Simulation summary

## Li2ScSbSe4 (space group P2/m), 121Sb Mössbauer spectroscopy
r2SCAN results
chemical isomer shift of antimony with respect to InSb: -8.25 mm/s
eQV_zz(Sb): -0.82 mm/s
zz component of the Sb electric-field-gradient tensor in its principal axis system: 1.88 ×10²¹ V/m²
antimony electric field gradient (EFG) asymmetry parameter: 0.02

## BiCoSbO6 (space group P4_2nm), 121Sb Mössbauer spectroscopy
r2SCAN results
chemical isomer shift of antimony with respect to InSb: 7.63 mm/s
eQV_zz(Sb): 2.18 mm/s
zz component of the Sb electric-field-gradient tensor in its principal axis system: -4.96 ×10²¹ V/m²
antimony electric field gradient (EFG) asymmetry parameter: 0.53

## Ti6Sn2Sb (space group P-62m), 121Sb Mössbauer spectroscopy
r2SCAN results
chemical isomer shift of antimony with respect to InSb: 2.25 mm/s
eQV_zz(Sb): 3.09 mm/s
zz component of the Sb electric-field-gradient tensor in its principal axis system: -7.04 ×10²¹ V/m²
antimony electric field gradient (EFG) asymmetry parameter: 0.00

## Zr5RuSb3 (space group P6_3/mcm), 121Sb Mössbauer spectroscopy
r2SCAN results
chemical isomer shift of antimony with respect to InSb: 1.71 mm/s
eQV_zz(Sb): -2.91 mm/s
zz component of the Sb electric-field-gradient tensor in its principal axis system: 6.65 ×10²¹ V/m²
antimony electric field gradient (EFG) asymmetry parameter: 0.78

## BaGa2Sb2 (space group R-3m), 121Sb Mössbauer spectroscopy
r2SCAN+rVV10 results
chemical isomer shift of antimony with respect to InSb: 0.71 mm/s
eQV_zz(Sb): 7.13 mm/s
zz component of the Sb electric-field-gradient tensor in its principal axis system: -16.3 ×10²¹ V/m²
antimony electric field gradient (EFG) asymmetry parameter: 0.00

## Sc4GaSbO (space group Cmcm), 121Sb Mössbauer spectrum
r2SCAN results
chemical isomer shift of antimony with respect to InSb: 1.90 mm/s
eQV_zz(Sb): 1.49 mm/s
zz component of the Sb electric-field-gradient tensor in its principal axis system: -3.40 ×10²¹ V/m²
antimony electric field gradient (EFG) asymmetry parameter: 0.12

## Bi3SbS6 (space group P2_1/m), 121Sb Mössbauer spectroscopy
r2SCAN+rVV10 results
chemical isomer shift of antimony with respect to InSb: -6.28 mm/s
eQV_zz(Sb): 7.83 mm/s
zz component of the Sb electric-field-gradient tensor in its principal axis system: -17.9 ×10²¹ V/m²
antimony electric field gradient (EFG) asymmetry parameter: 0.19

## Pd6ZnSb (space group P4/mmm), 121Sb Mössbauer spectroscopy
r2SCAN results
chemical isomer shift of antimony with respect to InSb: 0.46 mm/s
eQV_zz(Sb): -0.36 mm/s
zz component of the Sb electric-field-gradient tensor in its principal axis system: 0.82 ×10²¹ V/m²
antimony electric field gradient (EFG) asymmetry parameter: 0.00